Formula; Space group; System; Method; Remark; Result
ordered SnS1.75Se0.25; Cm; uniaxially strained by +2% along [001]; PBE+D3(BJ); -; "longest distance from Se to its first shell of neighbours 2.723 Å; mean transverse strain -0.596 %"
Se; C2/m; at 1 gigapascals; DFT-r2SCAN; -; "longest distance from Se to its first shell of neighbours 3.104 Å; change in volume -1.778 %"
SeSn; -; two-dimensional structure, isotropic in-plane strain of +2%; DFT-PBE; doubtful; longest distance from Se to its first shell of neighbours 3.390 Å
Sn2SSe; Amm2; -1.5% biaxial strain in the (001) plane; rev-vdW-DF2; -; "longest distance from Se to its first shell of neighbours 2.925 Å; strain normal to the (001) plane 0.504 %"
SeTi; Pnma; uniaxially strained by +1.6% along [100]; DFT-PBEsol; -; "longest distance from Se to its first shell of neighbours 2.706 Å; mean transverse strain -0.656 %"
Ge4SSeTe2; Pm; under biaxial strain of -1.5% in the (010) plane; DFT-PBEsol; -; longest distance from Se to its first shell of neighbours 3.098 Å
PbSnSSe; Amm2; +0.8% uniaxial strain along [100]; rev-vdW-DF2; -; "longest distance from Se to its first shell of neighbours 3.019 Å; mean transverse strain -0.283 %"
Bi2Ge2SeTe4; Cm; under biaxial strain of +3% in the (001) plane; DFT-PBEsol; -; "longest distance from Se to its first shell of neighbours 3.117 Å; strain normal to the (001) plane -1.031 %"